Computed values

MgS (magnesium sulfide) (Fm-3m, cubic) (lattice fixed to that of MgSe) was studied in HSE06@PBE, where its calculated minimum direct energy gap equals 3.769 eV.